Computed values

When MnCu4ZnInGa [#99] (2/2 superlattice) is calculated with MACE-MPA-0 (machine-learned potential) (remark: doubtful: it relaxed to a cell whose proportions differ from the given one's by over 8%), the enthalpy of formation is -0.01 eV per atom.
When dizirconium carbide [#164] is calculated with SCAN+rVV10, the enthalpy of formation is -0.73 eV per atom.
When LaAlSe2 [#6] is calculated with r2SCAN+D3(BJ) (remark: doubtful: it includes the strain energy of another functional's geometry), the enthalpy of formation is -1.59 eV per atom.
We ran DFT-HSE06 on Au8CuAgIn2 [#47] (1/1 superlattice) and found that its enthalpy of formation is -0.10 eV per atom.
We ran optB88-vdW on Hf3Ti3Te4Se2 [R32] (1 + 1 superlattice) (remark: doubtful: it includes the strain energy of another functional's geometry) and found that its enthalpy of formation is -0.73 eV per atom.
When RbKO2 [Aem2] (1 + 1 superlattice) is calculated with DFT-r2SCAN, the enthalpy of formation is -1.19 eV per atom.
When CuAgAl2O4 [#166] (2/2 superlattice) is calculated with DFT-PBEsol, the enthalpy of formation is -2.07 eV per atom.
We ran PET-OMat-S (machine-learned potential) on wurtzite-derived zinc antimony nitride and found that its enthalpy of formation is 0.10 eV per atom.